First-principles data

According to MACE-MPA-0 (machine-learned potential), CrMoN2 (P-3m1, trigonal) has a C44 of 196.8 GPa, a Poisson's ratio (Voigt–Reuss–Hill average) of 0.298, a polycrystalline longitudinal sound velocity of 9.188 km s⁻¹, a speed of sound (shear waves, polycrystal) of 4.927 km s⁻¹ and a θD from the mean sound velocity of 780.0 K.

At the LDA level, Sn2GeSi (P-4m2) (-1.5% biaxial strain in the (001) plane) shows a strain energy of 3.977 meV per atom and an average in-plane normal stress (+ tensile, − compressive) of -1.546 GPa.

According to LDA, CsSn4As3 (P4/mmm, tetragonal) has an electronic DOS in a window of about ±0.2 eV centered on the Fermi energy of 0.308 states/eV per atom.

According to r2SCAN, In2AsSb (R3m, rhombohedral) has an E_form of -0.29 eV atom⁻¹.

At the LDA level, CoFe2Pt4Ni5 (Pmm2, orthorhombic) shows a magnetic moment of 1.02 μ_B/atom.

At the LDA level, Ti3Co3Ge2Si (P-62m, hexagonal) ((0001) biaxial strain, ε∥ = +1%, ε⊥ = 0) shows a spin polarization P close to the Fermi level of 8.49 % and a max. atomic spin moment ms of 0.254 μB.

At the optB88-vdW level, SnVH3 (Cmcm, orthorhombic) (remark: doubtful: it includes the strain energy of another functional's geometry) shows an E_form of 0.25 eV atom⁻¹.

According to PBE, In6SbBi5 (Pmm2, orthorhombic) (+1% (001) biaxial strain) has a computed band gap of 0.00 eV.

At the PBEsol level, SrBaZr2O6 (P4/mmm, tetragonal) shows an average volume per atom of 14.4 Å^3/atom.

According to r2SCAN, WMo3Te8 (Imm2, orthorhombic) (at a pressure of 6 GPa) has a hole effective mass (harmonic mean over directions) of 1.235 m₀.

At the mBJ level, 6H-SiC (P63mc) (-0.8% biaxial strain in the (0001) plane) shows an electron band mass of 0.63 m₀. Measurements on unstrained SiC (6H, P63mc) find an electron mass of 0.61 m_e.

At the r2SCAN level, Sr2Mn2O5 (Pbam, orthorhombic) (magnetic ordering: ferromagnetic) (remark: doubtful: it includes the strain energy of another functional's geometry) shows an E_form of -2.66 eV atom⁻¹.